Relaxed structures from a DFT study of an adlayer of NO on Al-terminated D023-ZrAl3(110)

They can include metastable forms and reference structures, such as a clean host or a free molecule. Learned potentials proposed many of the starting structures, and made any amorphous part.

A slab (Al66N4O4Zr18), relaxed in rev-vdW-DF2 with the first 48 atoms held:
92
Lattice="12.1265 0 0 -0.2084 12.1247 0 0 0 25" pbc="T T F"
Al 6.063 0 6
Al 0.993 1.01 6
Al 8.05 2.021 6
Al 2.979 3.031 6
Al 10.036 4.042 6
Al 4.966 5.052 6
Al -0.104 6.062 6
Al 6.952 7.073 6
Al 1.882 8.083 6
Al 8.938 9.094 6
Al 3.869 10.104 6
Al 10.925 11.114 6
Al 3.529 0.505 7.417
Zr 10.662 1.439 7.417
Zr 5.437 2.602 7.417
Al 0.444 3.537 7.417
Al 7.502 4.546 7.417
Zr 2.508 5.481 7.417
Zr 9.41 6.644 7.417
Al 4.416 7.579 7.417
Al 11.474 8.588 7.417
Zr 6.481 9.523 7.417
Zr 1.256 10.685 7.417
Al 8.389 11.62 7.417
Al 6.063 0 8.834
Al 0.993 1.01 8.834
Al 8.05 2.021 8.834
Al 2.979 3.031 8.834
Al 10.036 4.042 8.834
Al 4.966 5.052 8.834
Al -0.104 6.062 8.834
Al 6.952 7.073 8.834
Al 1.882 8.083 8.834
Al 8.938 9.094 8.834
Al 3.869 10.104 8.834
Al 10.925 11.114 8.834
Zr 3.451 0.581 10.25
Al 10.584 1.516 10.25
Al 5.515 2.525 10.25
Zr 0.522 3.46 10.25
Zr 7.423 4.623 10.25
Al 2.43 5.558 10.25
Al 9.488 6.567 10.25
Zr 4.495 7.502 10.25
Zr 11.396 8.665 10.25
Al 6.403 9.599 10.25
Al 1.334 10.608 10.25
Zr 8.467 11.543 10.25
Al 8.039 2.025 11.599
Al 10.023 4.054 11.615
Al 12.015 6.019 11.637
Al 3.873 10.103 11.62
Al 5.848 12.107 11.605
Al 2.984 3.031 11.72
Al 7.002 7.058 11.701
Al 1.821 8.064 11.664
Al 8.987 9.123 11.749
Al 1.02 1.031 11.825
Al 5.008 5.066 11.788
Al 10.934 11.172 11.79
Zr 10.557 1.561 12.995
Al 11.473 8.771 13.046
Al 3.597 0.475 13.149
Zr 5.462 2.554 13.098
Zr 2.49 5.521 13.148
Zr 6.526 9.501 13.068
Al 8.355 11.636 13.121
Al 0.497 3.536 13.163
Zr 9.481 6.651 13.155
Al 7.633 4.473 13.297
Al 4.66 7.516 13.256
Zr 1.344 10.693 13.473
Al 5.886 12.074 14.316
Al 7.992 1.874 14.401
Al 10.234 4.07 14.418
Al 4.09 10.072 14.403
Al 2.95 2.797 14.535
Al -0.064 5.977 14.548
Al 6.913 6.979 14.53
N 11.046 7.614 14.502
N 3.489 6.947 14.638
Al 5.198 4.882 14.682
Al 1.88 7.889 14.677
Al 0.726 1.345 14.835
Al 8.832 9.327 14.758
Al 10.6 11.381 14.813
N 2.373 9.62 14.883
N 9.76 2.311 15.001
O 3.528 5.576 15.125
O 9.715 7.714 15.113
O 0.247 11.695 15.069
O 10.823 1.279 15.272

A slab (Al66N6O6Zr18), relaxed in rev-vdW-DF2 with the first 48 atoms held:
96
Lattice="12.1265 0 0 -0.2084 12.1247 0 0 0 25" pbc="T T F"
Al 6.063 0 6
Al 0.993 1.01 6
Al 8.05 2.021 6
Al 2.979 3.031 6
Al 10.036 4.042 6
Al 4.966 5.052 6
Al -0.104 6.062 6
Al 6.952 7.073 6
Al 1.882 8.083 6
Al 8.938 9.094 6
Al 3.869 10.104 6
Al 10.925 11.114 6
Al 3.529 0.505 7.417
Zr 10.662 1.439 7.417
Zr 5.437 2.602 7.417
Al 0.444 3.537 7.417
Al 7.502 4.546 7.417
Zr 2.508 5.481 7.417
Zr 9.41 6.644 7.417
Al 4.416 7.579 7.417
Al 11.474 8.588 7.417
Zr 6.481 9.523 7.417
Zr 1.256 10.685 7.417
Al 8.389 11.62 7.417
Al 6.063 0 8.834
Al 0.993 1.01 8.834
Al 8.05 2.021 8.834
Al 2.979 3.031 8.834
Al 10.036 4.042 8.834
Al 4.966 5.052 8.834
Al -0.104 6.062 8.834
Al 6.952 7.073 8.834
Al 1.882 8.083 8.834
Al 8.938 9.094 8.834
Al 3.869 10.104 8.834
Al 10.925 11.114 8.834
Zr 3.451 0.581 10.25
Al 10.584 1.516 10.25
Al 5.515 2.525 10.25
Zr 0.522 3.46 10.25
Zr 7.423 4.623 10.25
Al 2.43 5.558 10.25
Al 9.488 6.567 10.25
Zr 4.495 7.502 10.25
Zr 11.396 8.665 10.25
Al 6.403 9.599 10.25
Al 1.334 10.608 10.25
Zr 8.467 11.543 10.25
Al 6.1 0.006 11.595
Al 8.037 2.014 11.594
Al 2.934 3.03 11.649
Al 10.004 4.084 11.624
Al -0.091 6.06 11.618
Al 3.873 9.987 11.591
Al 6.993 7.094 11.676
Al 1.839 8.011 11.662
Al 8.973 9.168 11.732
Al 5.001 5.066 11.789
Al 10.943 11.211 11.846
Al 1.002 1.039 11.954
Al 3.633 0.09 12.878
Al 11.467 8.757 13.009
Al 0.22 3.74 13.052
Zr 9.49 6.747 13.108
Zr 6.488 9.57 13.06
Al 8.248 11.775 13.102
Al 7.595 4.729 13.163
Zr 2.487 5.362 13.165
Al 4.622 7.465 13.155
Zr 5.22 2.557 13.318
Zr 10.499 1.615 13.418
Zr 1.394 10.501 13.478
Al 2.091 2.318 14.347
N 6.923 3.366 14.315
N 4.545 0.766 14.377
Al 10.082 4.348 14.525
Al 6.969 7.185 14.545
N 11.011 7.671 14.492
Al 4.225 9.858 14.488
N 3.522 6.788 14.642
Al -0.091 6.06 14.697
Al 8.808 9.36 14.691
Al 1.931 7.751 14.827
Al 10.77 11.001 14.761
Al 6.041 11.999 14.774
O 3.811 1.923 14.926
Al 7.928 1.87 14.944
N 9.528 2.696 14.9
Al 5.259 5.36 14.852
N 2.522 9.45 14.872
O 3.473 5.365 15.14
O 9.673 7.73 15.091
O 10.989 0.611 15.235
O 5.743 3.647 15.167
O 0.406 11.039 15.258
Al 0.604 0.682 15.67

A slab (Al66N6O6Zr18), relaxed in rev-vdW-DF2 with the first 48 atoms held:
96
Lattice="12.1265 0 0 -0.2084 12.1247 0 0 0 25" pbc="T T F"
Al 6.063 0 6
Al 0.993 1.01 6
Al 8.05 2.021 6
Al 2.979 3.031 6
Al 10.036 4.042 6
Al 4.966 5.052 6
Al -0.104 6.062 6
Al 6.952 7.073 6
Al 1.882 8.083 6
Al 8.938 9.094 6
Al 3.869 10.104 6
Al 10.925 11.114 6
Al 3.529 0.505 7.417
Zr 10.662 1.439 7.417
Zr 5.437 2.602 7.417
Al 0.444 3.537 7.417
Al 7.502 4.546 7.417
Zr 2.508 5.481 7.417
Zr 9.41 6.644 7.417
Al 4.416 7.579 7.417
Al 11.474 8.588 7.417
Zr 6.481 9.523 7.417
Zr 1.256 10.685 7.417
Al 8.389 11.62 7.417
Al 6.063 0 8.834
Al 0.993 1.01 8.834
Al 8.05 2.021 8.834
Al 2.979 3.031 8.834
Al 10.036 4.042 8.834
Al 4.966 5.052 8.834
Al -0.104 6.062 8.834
Al 6.952 7.073 8.834
Al 1.882 8.083 8.834
Al 8.938 9.094 8.834
Al 3.869 10.104 8.834
Al 10.925 11.114 8.834
Zr 3.451 0.581 10.25
Al 10.584 1.516 10.25
Al 5.515 2.525 10.25
Zr 0.522 3.46 10.25
Zr 7.423 4.623 10.25
Al 2.43 5.558 10.25
Al 9.488 6.567 10.25
Zr 4.495 7.502 10.25
Zr 11.396 8.665 10.25
Al 6.403 9.599 10.25
Al 1.334 10.608 10.25
Zr 8.467 11.543 10.25
Al 6.097 0.001 11.621
Al 8.038 1.987 11.629
Al 9.996 4.031 11.63
Al -0.095 6.043 11.635
Al 3.825 10.023 11.613
Al 2.981 3.041 11.675
Al 7.005 7.105 11.671
Al 1.812 8.053 11.693
Al 8.981 9.146 11.748
Al 5.018 5.078 11.808
Al 10.924 11.158 11.751
Al 1.042 1.082 11.908
Al 3.599 0.209 12.914
Zr 10.548 1.517 13.127
Al 0.293 3.67 13.077
Al 7.669 4.677 13.123
Zr 9.502 6.698 13.122
Al 4.609 7.559 13.136
Zr 6.466 9.586 13.067
Zr 2.497 5.413 13.19
Al 11.412 8.807 13.157
Al 8.369 11.659 13.153
Zr 5.327 2.59 13.329
Zr 1.276 10.655 13.309
N 7.105 3.323 14.343
N 4.623 0.82 14.388
Al 2.267 2.449 14.433
Al 4.093 10.013 14.429
Al 10.201 4.154 14.458
N 3.424 6.973 14.506
Al 6.96 7.189 14.498
N 10.98 7.581 14.567
Al 1.775 7.904 14.592
Al 10.696 11.09 14.616
Al -0.094 5.985 14.662
Al 8.799 9.321 14.711
Al 6.062 11.955 14.736
Al 8.023 1.718 14.819
Al 5.295 5.333 14.793
O 3.953 1.966 15.022
N 9.727 2.441 15.096
O 9.615 7.668 15.121
N 2.375 9.62 15.087
O 5.926 3.668 15.196
O 3.534 5.632 15.18
Al 0.434 0.924 15.425
O 10.746 1.416 15.389
O 1.429 10.672 15.39

A slab (Al66N6O6Zr18), relaxed in rev-vdW-DF2 with the first 48 atoms held:
96
Lattice="12.1265 0 0 -0.2084 12.1247 0 0 0 25" pbc="T T F"
Al 6.063 0 6
Al 0.993 1.01 6
Al 8.05 2.021 6
Al 2.979 3.031 6
Al 10.036 4.042 6
Al 4.966 5.052 6
Al -0.104 6.062 6
Al 6.952 7.073 6
Al 1.882 8.083 6
Al 8.938 9.094 6
Al 3.869 10.104 6
Al 10.925 11.114 6
Al 3.529 0.505 7.417
Zr 10.662 1.439 7.417
Zr 5.437 2.602 7.417
Al 0.444 3.537 7.417
Al 7.502 4.546 7.417
Zr 2.508 5.481 7.417
Zr 9.41 6.644 7.417
Al 4.416 7.579 7.417
Al 11.474 8.588 7.417
Zr 6.481 9.523 7.417
Zr 1.256 10.685 7.417
Al 8.389 11.62 7.417
Al 6.063 0 8.834
Al 0.993 1.01 8.834
Al 8.05 2.021 8.834
Al 2.979 3.031 8.834
Al 10.036 4.042 8.834
Al 4.966 5.052 8.834
Al -0.104 6.062 8.834
Al 6.952 7.073 8.834
Al 1.882 8.083 8.834
Al 8.938 9.094 8.834
Al 3.869 10.104 8.834
Al 10.925 11.114 8.834
Zr 3.451 0.581 10.25
Al 10.584 1.516 10.25
Al 5.515 2.525 10.25
Zr 0.522 3.46 10.25
Zr 7.423 4.623 10.25
Al 2.43 5.558 10.25
Al 9.488 6.567 10.25
Zr 4.495 7.502 10.25
Zr 11.396 8.665 10.25
Al 6.403 9.599 10.25
Al 1.334 10.608 10.25
Zr 8.467 11.543 10.25
Al 6.065 0.006 11.647
Al 8.028 1.986 11.622
Al 10.02 4.046 11.645
Al 1.848 8.038 11.609
Al 3.864 10.06 11.585
Al 2.969 3.037 11.676
Al 12.014 6.059 11.659
Al 6.98 7.128 11.67
Al 0.983 1.016 11.828
Al 4.992 5.123 11.798
Al 8.965 9.169 11.768
Al 10.917 11.161 11.764
Al 3.525 0.358 12.981
Zr 1.36 10.514 13.028
Zr 5.388 2.61 13.117
Zr 9.433 6.714 13.134
Al 4.503 7.676 13.11
Zr 6.435 9.606 13.069
Al 0.309 3.643 13.193
Al 7.544 4.724 13.225
Zr 2.46 5.467 13.17
Al 11.392 8.769 13.209
Al 8.304 11.711 13.18
Zr 10.529 1.539 13.39
N 4.562 1.076 14.445
N 3.257 7.135 14.443
Al 4.006 10.169 14.393
Al 2.567 2.753 14.499
N 6.877 3.431 14.491
Al 10.082 4.202 14.474
Al 6.843 7.224 14.488
Al 11.951 6.038 14.643
N 10.849 7.604 14.649
Al 1.622 8.073 14.585
Al 10.641 11.013 14.575
Al 5.15 5.372 14.741
Al 5.953 12.095 14.68
Al 1.223 0.561 14.81
Al 8.697 9.323 14.758
N 9.577 2.517 14.931
Al 7.888 1.883 14.994
O 11.607 0.416 15.066
O 5.556 3.653 15.132
O 9.461 7.647 15.149
N 2.25 9.836 15.059
O 3.429 5.833 15.168
O 1.278 10.872 15.307
O 3.668 1.621 15.472

A slab (Al66N6O6Zr18), relaxed in rev-vdW-DF2 with the first 48 atoms held:
96
Lattice="12.1265 0 0 -0.2084 12.1247 0 0 0 25" pbc="T T F"
Al 6.063 0 6
Al 0.993 1.01 6
Al 8.05 2.021 6
Al 2.979 3.031 6
Al 10.036 4.042 6
Al 4.966 5.052 6
Al -0.104 6.062 6
Al 6.952 7.073 6
Al 1.882 8.083 6
Al 8.938 9.094 6
Al 3.869 10.104 6
Al 10.925 11.114 6
Al 3.529 0.505 7.417
Zr 10.662 1.439 7.417
Zr 5.437 2.602 7.417
Al 0.444 3.537 7.417
Al 7.502 4.546 7.417
Zr 2.508 5.481 7.417
Zr 9.41 6.644 7.417
Al 4.416 7.579 7.417
Al 11.474 8.588 7.417
Zr 6.481 9.523 7.417
Zr 1.256 10.685 7.417
Al 8.389 11.62 7.417
Al 6.063 0 8.834
Al 0.993 1.01 8.834
Al 8.05 2.021 8.834
Al 2.979 3.031 8.834
Al 10.036 4.042 8.834
Al 4.966 5.052 8.834
Al -0.104 6.062 8.834
Al 6.952 7.073 8.834
Al 1.882 8.083 8.834
Al 8.938 9.094 8.834
Al 3.869 10.104 8.834
Al 10.925 11.114 8.834
Zr 3.451 0.581 10.25
Al 10.584 1.516 10.25
Al 5.515 2.525 10.25
Zr 0.522 3.46 10.25
Zr 7.423 4.623 10.25
Al 2.43 5.558 10.25
Al 9.488 6.567 10.25
Zr 4.495 7.502 10.25
Zr 11.396 8.665 10.25
Al 6.403 9.599 10.25
Al 1.334 10.608 10.25
Zr 8.467 11.543 10.25
Al 8.032 1.99 11.618
Al 9.988 4.043 11.622
Al 11.987 6.071 11.646
Al 1.847 8.026 11.625
Al 3.877 10.03 11.607
Al 2.963 3.004 11.685
Al 6.956 7.08 11.668
Al 8.973 9.161 11.668
Al 5.9 12.077 11.669
Al 4.973 5.055 11.771
Al 10.93 11.124 11.837
Al 1.015 1.048 11.919
Al 3.596 0.265 12.983
Zr 5.412 2.542 13.106
Al 7.616 4.612 13.133
Zr 2.469 5.402 13.12
Zr 9.319 6.804 13.148
Zr 1.378 10.524 13.083
Zr 10.524 1.536 13.173
Al 0.302 3.633 13.152
Al 4.515 7.577 13.155
Zr 6.581 9.446 13.187
Al 8.362 11.648 13.187
Al 11.397 8.687 13.27
N 4.605 1.028 14.407
N 6.987 3.292 14.39
Al 10.116 4.266 14.388
Al 11.897 6.149 14.381
Al 4.03 10.055 14.399
Al 6.792 6.84 14.482
N 3.251 6.973 14.474
Al 2.368 2.533 14.558
Al 1.608 7.903 14.646
Al 5.056 5.127 14.726
N 7.937 8.234 14.685
Al 5.938 11.995 14.721
Al 7.961 1.721 14.847
Al 9.272 9.627 14.77
N 2.287 9.609 15.029
N 9.626 2.564 15.063
O 5.714 3.499 15.146
O 3.365 5.633 15.168
Al 11.625 10.817 15.2
O 1.384 10.706 15.337
O 3.642 1.546 15.376
O 10.619 1.556 15.416
Al 0.298 1.292 15.528
O 8.365 8.766 16.039

A slab (Al66N8O8Zr18), relaxed in rev-vdW-DF2 with the first 48 atoms held:
100
Lattice="12.1265 0 0 -0.2084 12.1247 0 0 0 25" pbc="T T F"
Al 6.063 0 6
Al 0.993 1.01 6
Al 8.05 2.021 6
Al 2.979 3.031 6
Al 10.036 4.042 6
Al 4.966 5.052 6
Al -0.104 6.062 6
Al 6.952 7.073 6
Al 1.882 8.083 6
Al 8.938 9.094 6
Al 3.869 10.104 6
Al 10.925 11.114 6
Al 3.529 0.505 7.417
Zr 10.662 1.439 7.417
Zr 5.437 2.602 7.417
Al 0.444 3.537 7.417
Al 7.502 4.546 7.417
Zr 2.508 5.481 7.417
Zr 9.41 6.644 7.417
Al 4.416 7.579 7.417
Al 11.474 8.588 7.417
Zr 6.481 9.523 7.417
Zr 1.256 10.685 7.417
Al 8.389 11.62 7.417
Al 6.063 0 8.834
Al 0.993 1.01 8.834
Al 8.05 2.021 8.834
Al 2.979 3.031 8.834
Al 10.036 4.042 8.834
Al 4.966 5.052 8.834
Al -0.104 6.062 8.834
Al 6.952 7.073 8.834
Al 1.882 8.083 8.834
Al 8.938 9.094 8.834
Al 3.869 10.104 8.834
Al 10.925 11.114 8.834
Zr 3.451 0.581 10.25
Al 10.584 1.516 10.25
Al 5.515 2.525 10.25
Zr 0.522 3.46 10.25
Zr 7.423 4.623 10.25
Al 2.43 5.558 10.25
Al 9.488 6.567 10.25
Zr 4.495 7.502 10.25
Zr 11.396 8.665 10.25
Al 6.403 9.599 10.25
Al 1.334 10.608 10.25
Zr 8.467 11.543 10.25
Al 1.876 8.049 11.549
Al 6.115 0.081 11.64
Al 0.996 0.999 11.628
Al 10.077 3.971 11.639
Al 3.874 10.082 11.603
Al 4.843 5.113 11.729
Al 12.01 6.024 11.661
Al 6.931 7.084 11.748
Al 8.902 9.058 11.684
Al 8.079 2.106 11.766
Al 2.901 3.056 11.786
Al 10.88 11.041 11.782
Zr 5.362 2.616 13.027
Al 4.471 7.741 12.98
Al 0.403 3.58 13.109
Al 7.192 4.627 13.071
Zr 9.356 6.502 13.094
Zr 1.278 10.659 13.13
Zr 10.823 1.345 13.22
Al 8.283 11.776 13.159
Al 11.479 8.276 13.259
Zr 6.418 9.693 13.267
Zr 2.376 5.654 13.562
Al 4.058 12.051 13.738
N 2.332 11.835 14.336
N 8.445 4.903 14.427
N 3.373 7.434 14.433
N 0.741 8.996 14.382
Al 8.908 9.076 14.431
Al 9.928 3.751 14.511
Al 11.698 5.682 14.516
Al 6.872 7.129 14.638
N 4.447 1.593 14.675
Al 5.088 5.058 14.724
Al 10.704 10.792 14.699
Al 3.11 2.984 14.862
O 5.844 1.875 15.08
O 8.437 6.193 15.098
O 5.626 9.933 15.14
O 0.233 10.224 15.097
O 12.012 1.233 15.207
N 1.168 6.156 15.225
O 3.751 6.224 15.167
Al 6.693 0.264 15.272
N 10.787 0.404 15.322
N 4.944 11.248 15.325
Al 1.678 0.87 15.601
Al 9.132 1.362 15.559
Al 2.21 8.451 15.572
Al 3.05 10.907 16.058
O 1.414 6.987 16.291
O 2.36 0.006 16.945

A slab (Al66N8O8Zr18), relaxed in rev-vdW-DF2 with the first 48 atoms held:
100
Lattice="12.1265 0 0 -0.2084 12.1247 0 0 0 25" pbc="T T F"
Al 6.063 0 6
Al 0.993 1.01 6
Al 8.05 2.021 6
Al 2.979 3.031 6
Al 10.036 4.042 6
Al 4.966 5.052 6
Al -0.104 6.062 6
Al 6.952 7.073 6
Al 1.882 8.083 6
Al 8.938 9.094 6
Al 3.869 10.104 6
Al 10.925 11.114 6
Al 3.529 0.505 7.417
Zr 10.662 1.439 7.417
Zr 5.437 2.602 7.417
Al 0.444 3.537 7.417
Al 7.502 4.546 7.417
Zr 2.508 5.481 7.417
Zr 9.41 6.644 7.417
Al 4.416 7.579 7.417
Al 11.474 8.588 7.417
Zr 6.481 9.523 7.417
Zr 1.256 10.685 7.417
Al 8.389 11.62 7.417
Al 6.063 0 8.834
Al 0.993 1.01 8.834
Al 8.05 2.021 8.834
Al 2.979 3.031 8.834
Al 10.036 4.042 8.834
Al 4.966 5.052 8.834
Al -0.104 6.062 8.834
Al 6.952 7.073 8.834
Al 1.882 8.083 8.834
Al 8.938 9.094 8.834
Al 3.869 10.104 8.834
Al 10.925 11.114 8.834
Zr 3.451 0.581 10.25
Al 10.584 1.516 10.25
Al 5.515 2.525 10.25
Zr 0.522 3.46 10.25
Zr 7.423 4.623 10.25
Al 2.43 5.558 10.25
Al 9.488 6.567 10.25
Zr 4.495 7.502 10.25
Zr 11.396 8.665 10.25
Al 6.403 9.599 10.25
Al 1.334 10.608 10.25
Zr 8.467 11.543 10.25
Al 1.918 8.161 11.53
Al 6.082 0.01 11.622
Al 11.931 5.984 11.628
Al 1.065 1.038 11.714
Al 8.124 2.049 11.664
Al 3.022 3.123 11.679
Al 10.069 3.994 11.665
Al 4.879 5.093 11.718
Al 8.966 9.086 11.715
Al 3.934 10.135 11.667
Al 10.989 11.082 11.743
Al 6.939 7.117 11.752
Al 8.567 11.681 12.923
Al 3.644 0.647 13.017
Al 7.217 4.691 13.014
Al 0.717 3.44 13.11
Al 4.509 7.858 13.122
Zr 1.384 10.735 13.114
Zr 10.791 1.453 13.181
Zr 5.553 2.55 13.193
Zr 9.332 6.576 13.166
Zr 6.61 9.653 13.225
Zr 2.292 5.815 13.255
Al 11.875 7.908 13.722
Al 3.07 3.116 14.433
N 8.395 4.912 14.436
Al 6.063 0.046 14.516
Al 9.793 3.692 14.534
Al 11.71 5.326 14.472
N 3.461 7.213 14.53
Al 9.127 9.086 14.515
N 0.864 9.216 14.523
N 2.805 11.689 14.458
Al 10.859 10.883 14.59
N 7.69 11.573 14.635
Al 5.107 4.999 14.704
Al 6.8 7.093 14.686
Al 1.252 1.234 14.754
N 6.576 1.912 14.832
N 0.846 6.608 14.819
Al 4.04 10.299 15.01
O 3.521 5.836 15.055
O 8.399 6.184 15.14
O 7.669 10.133 15.143
O 0.404 10.477 15.116
Al 8.833 1.114 15.172
N 10.616 0.431 15.29
O 11.67 1.439 15.349
Al 2.324 8.381 15.515
O 2.486 0.293 15.63
O 7.442 1.985 15.929
O 1.243 7.072 16.121

A slab (Al66N8O8Zr18), relaxed in rev-vdW-DF2 with the first 48 atoms held:
100
Lattice="12.1265 0 0 -0.2084 12.1247 0 0 0 25" pbc="T T F"
Al 6.063 0 6
Al 0.993 1.01 6
Al 8.05 2.021 6
Al 2.979 3.031 6
Al 10.036 4.042 6
Al 4.966 5.052 6
Al -0.104 6.062 6
Al 6.952 7.073 6
Al 1.882 8.083 6
Al 8.938 9.094 6
Al 3.869 10.104 6
Al 10.925 11.114 6
Al 3.529 0.505 7.417
Zr 10.662 1.439 7.417
Zr 5.437 2.602 7.417
Al 0.444 3.537 7.417
Al 7.502 4.546 7.417
Zr 2.508 5.481 7.417
Zr 9.41 6.644 7.417
Al 4.416 7.579 7.417
Al 11.474 8.588 7.417
Zr 6.481 9.523 7.417
Zr 1.256 10.685 7.417
Al 8.389 11.62 7.417
Al 6.063 0 8.834
Al 0.993 1.01 8.834
Al 8.05 2.021 8.834
Al 2.979 3.031 8.834
Al 10.036 4.042 8.834
Al 4.966 5.052 8.834
Al -0.104 6.062 8.834
Al 6.952 7.073 8.834
Al 1.882 8.083 8.834
Al 8.938 9.094 8.834
Al 3.869 10.104 8.834
Al 10.925 11.114 8.834
Zr 3.451 0.581 10.25
Al 10.584 1.516 10.25
Al 5.515 2.525 10.25
Zr 0.522 3.46 10.25
Zr 7.423 4.623 10.25
Al 2.43 5.558 10.25
Al 9.488 6.567 10.25
Zr 4.495 7.502 10.25
Zr 11.396 8.665 10.25
Al 6.403 9.599 10.25
Al 1.334 10.608 10.25
Zr 8.467 11.543 10.25
Al 1.888 8.154 11.542
Al 6.102 0.026 11.641
Al 8.116 2.048 11.631
Al 10.063 4 11.6
Al 11.954 6.003 11.616
Al 1.048 1.061 11.719
Al 3.027 3.137 11.732
Al 8.897 9.071 11.724
Al 3.883 10.137 11.652
Al 4.862 5.098 11.784
Al 6.921 7.117 11.773
Al 10.914 11.059 11.76
Al 7.219 4.723 12.989
Zr 9.366 6.527 13.043
Al 4.498 7.735 13.01
Al 8.42 11.571 13.032
Al 3.68 0.637 13.055
Zr 10.751 1.424 13.114
Al 0.476 3.619 13.113
Zr 1.288 10.759 13.142
Al 11.637 8.204 13.334
Zr 5.605 2.575 13.409
Zr 2.262 5.869 13.357
Zr 6.432 9.652 13.424
Al 6.343 0.074 14.438
Al 2.886 3.174 14.418
Al 9.971 3.816 14.446
N 8.455 4.932 14.376
Al 9.123 9.034 14.447
Al 11.644 5.691 14.469
N 3.484 7.32 14.521
N 0.718 9.169 14.477
N 2.725 11.741 14.479
Al 1.128 1.26 14.74
Al 10.693 10.955 14.731
Al 8.692 1.522 14.847
N 6.872 1.77 14.858
Al 5.182 5.141 14.933
Al 6.896 7.037 14.912
N 1.049 6.445 15.03
N 5.473 10.624 14.986
O 4.498 3.512 15.127
O 3.609 5.988 15.093
O 8.514 6.187 15.097
O 0.271 10.445 15.123
N 10.409 0.567 15.239
O 7.527 8.667 15.154
O 11.55 1.507 15.343
Al 3.731 10.417 15.401
Al 2.204 8.392 15.474
O 2.366 0.363 15.664
O 1.331 7.044 16.26

A slab (Al66N8O8Zr18), relaxed in rev-vdW-DF2 with the first 48 atoms held:
100
Lattice="12.1265 0 0 -0.2084 12.1247 0 0 0 25" pbc="T T F"
Al 6.063 0 6
Al 0.993 1.01 6
Al 8.05 2.021 6
Al 2.979 3.031 6
Al 10.036 4.042 6
Al 4.966 5.052 6
Al -0.104 6.062 6
Al 6.952 7.073 6
Al 1.882 8.083 6
Al 8.938 9.094 6
Al 3.869 10.104 6
Al 10.925 11.114 6
Al 3.529 0.505 7.417
Zr 10.662 1.439 7.417
Zr 5.437 2.602 7.417
Al 0.444 3.537 7.417
Al 7.502 4.546 7.417
Zr 2.508 5.481 7.417
Zr 9.41 6.644 7.417
Al 4.416 7.579 7.417
Al 11.474 8.588 7.417
Zr 6.481 9.523 7.417
Zr 1.256 10.685 7.417
Al 8.389 11.62 7.417
Al 6.063 0 8.834
Al 0.993 1.01 8.834
Al 8.05 2.021 8.834
Al 2.979 3.031 8.834
Al 10.036 4.042 8.834
Al 4.966 5.052 8.834
Al -0.104 6.062 8.834
Al 6.952 7.073 8.834
Al 1.882 8.083 8.834
Al 8.938 9.094 8.834
Al 3.869 10.104 8.834
Al 10.925 11.114 8.834
Zr 3.451 0.581 10.25
Al 10.584 1.516 10.25
Al 5.515 2.525 10.25
Zr 0.522 3.46 10.25
Zr 7.423 4.623 10.25
Al 2.43 5.558 10.25
Al 9.488 6.567 10.25
Zr 4.495 7.502 10.25
Zr 11.396 8.665 10.25
Al 6.403 9.599 10.25
Al 1.334 10.608 10.25
Zr 8.467 11.543 10.25
Al 1.911 8.156 11.529
Al 6.078 0.007 11.639
Al 11.924 5.992 11.623
Al 1.066 1.03 11.711
Al 8.12 2.043 11.652
Al 3.027 3.128 11.678
Al 10.064 3.994 11.674
Al 4.88 5.087 11.732
Al 6.94 7.108 11.739
Al 8.961 9.077 11.702
Al 3.927 10.119 11.669
Al 10.989 11.08 11.737
Al 8.56 11.63 12.94
Al 3.616 0.653 12.99
Al 7.217 4.697 13.001
Zr 10.79 1.45 13.142
Al 0.719 3.435 13.101
Al 4.499 7.816 13.11
Zr 1.383 10.723 13.114
Zr 5.582 2.528 13.237
Zr 2.279 5.807 13.243
Zr 9.324 6.57 13.158
Zr 6.605 9.61 13.241
Al 11.842 7.917 13.735
Al 3.062 3.119 14.426
N 8.384 4.928 14.429
Al 11.705 5.305 14.46
N 3.43 7.204 14.524
Al 9.163 9.075 14.481
N 0.83 9.229 14.537
N 2.852 11.687 14.452
Al 5.853 12.04 14.525
N 7.08 1.926 14.62
Al 9.78 3.699 14.58
Al 10.851 10.91 14.578
Al 1.242 1.23 14.741
Al 5.075 5.007 14.688
Al 6.773 7.08 14.674
N 7.686 11.52 14.704
N 0.809 6.617 14.805
Al 4.004 10.196 14.914
Al 8.767 1.174 15.031
O 3.488 5.828 15.061
O 8.377 6.197 15.137
O 0.395 10.505 15.119
O 7.709 10.079 15.163
N 10.568 0.462 15.251
O 5.792 1.505 15.316
O 11.644 1.45 15.308
Al 2.275 8.356 15.511
O 2.5 0.296 15.6
O 1.205 7.052 16.125
